{"compound": "Hf₃Si₂", "space_group": "P4/mbm", "system": "Pt_Si center, 1 of 12 replaced", "method": "PBEsol", "substitutional energy [eV]": 0.49}
{"compound": "Al₂In₂N₃Sb", "space_group": "Pm", "system": "Si_N center (site 3 of 6), 1 of 12 replaced", "method": "GAM", "remark": "doubtful: it includes the strain energy of another functional's geometry", "substitutional energy [eV]": 2.04}